compound  system  functional  remark  result
reduced-density amorphous InGaZnO4 (ρ = 5.24 g cm⁻³)  O atom (bonded to 1 Ga and 2 Zn; 2.87 Å from the defect) at interstitial H (charge -1; as H on metal; nearest metals Zn at 1.6 Å, Zn at 1.8 Å, Zn at 3.3 Å, Ga at 3.4 Å and Ga at 3.7 Å)  LAK on r2SCAN geometries  such values missed their lab check; a learned potential made the glass; usually not the lowest form at this charge  quadrupole coupling C_Q of ¹⁷O 4.06 MHz
non-crystalline In–Ga–Zn oxide with [In]:[Ga]:[Zn] = 3:1:2  O atom (bonded to 3 In and 1 Zn; 3.39 Å from the defect) at an O vacancy holding one H (charge -1; as H on metal; the missing O was bonded to 3 In and 1 Zn; nearest metals In at 1.7 Å, In at 2.1 Å, In at 2.5 Å, In at 2.7 Å and Zn at 3.7 Å)  LAK on r2SCAN geometries  such values missed their lab check; a learned potential made the glass; it may ionize in a larger cell; metals trap two of the electrons, and in HSE06 such forms are almost never as stable as charge +1  quadrupole coupling C_Q of ¹⁷O 2.47 MHz
non-crystalline In–Ga–Zn oxide with [In]:[Ga]:[Zn] = 1:1:2  O atom (neighbours Ga at 1.80 Å (which has 4 O), Ga at 2.06 Å (6 O), In at 2.11 Å (5 O); 3.51 Å from the defect) at an O vacancy (charge 0; the missing O was bonded to 1 In, 1 Ga and 2 Zn; nearest metals Zn at 1.6 Å, Zn at 1.7 Å, In at 2.1 Å, Ga at 2.9 Å and Ga at 3.7 Å)  r²SCAN  such values missed their lab check; a learned potential made the glass; includes a lasting rearrangement of the glass  quadrupole coupling C_Q of ¹⁷O 4.18 MHz; field-gradient asymmetry η 0.77
Ga2O3 with an amorphous structure  O atom (neighbours Ga at 1.87 Å (which has 4 O), Ga at 1.88 Å (4 O), Ga at 1.92 Å (4 O); 3.11 Å from the defect) at an O vacancy holding one H (charge +1; as H on metal; the missing O was bonded to 3 Ga; nearest metals Ga at 1.9 Å, Ga at 2.2 Å, Ga at 2.3 Å, Ga at 3.3 Å and Ga at 3.7 Å)  r²SCAN  such values missed their lab check; a learned potential made the glass  quadrupole coupling C_Q of ¹⁷O 5.15 MHz; field-gradient asymmetry η 0.51
non-crystalline In–Ga–Zn oxide with [In]:[Ga]:[Zn] = 1:2:1  O atom (bonded to 1 In, 1 Ga and 1 Zn at 1.80 to 2.06 Å), defect-free, quenched sample 3  HSE06 on r2SCAN geometries  such values missed their lab check; a learned potential made the glass  quadrupole coupling C_Q of ¹⁷O 5.44 MHz
non-crystalline In–Ga–Zn oxide with [In]:[Ga]:[Zn] = 3:1:1  O atom (bonded to 3 In and 1 Ga; 3.35 Å from the defect) at an O vacancy (charge 0; the missing O was bonded to 2 In and 1 Zn; nearest metals In at 1.7 Å, Zn at 1.8 Å, In at 1.9 Å, In at 3.3 Å and Zn at 3.3 Å)  r²SCAN  such values missed their lab check; a learned potential made the glass; it may ionize in a larger cell; includes a lasting rearrangement of the glass; the sign means little, as η is near 1  quadrupole coupling C_Q of ¹⁷O -0.80 MHz; field-gradient asymmetry η 0.93
amorphous In-Ga-Zn oxide (In:Ga:Zn = 5:1:3)  O atom (bonded to 2 In and 2 Zn; 3.40 Å from the defect) at an O vacancy (charge +2; the missing O was bonded to 2 In, 1 Ga and 1 Zn; nearest metals In at 2.3 Å, In at 2.3 Å, Zn at 2.5 Å, Ga at 2.9 Å and In at 3.3 Å)  HSE06 on r2SCAN geometries  such values missed their lab check; a learned potential made the glass; the structure isn't a minimum in HSE06; includes a lasting rearrangement of the glass  quadrupole coupling C_Q of ¹⁷O 3.60 MHz
non-crystalline In–Ga–Zn oxide with [In]:[Ga]:[Zn] = 4:2:3  O atom (bonded to 3 In; 2.94 Å from the defect) at an O vacancy holding one H (charge -1; as H on metal; the missing O was bonded to 1 In, 1 Ga and 2 Zn; nearest metals In at 1.4 Å, In at 2.1 Å, In at 2.1 Å, Zn at 3.0 Å and Ga at 3.4 Å)  r²SCAN  such values missed their lab check; a learned potential made the glass; metals trap two of the electrons, and in HSE06 such forms are almost never as stable as charge +1  quadrupole coupling C_Q of ¹⁷O 4.48 MHz; field-gradient asymmetry η 0.29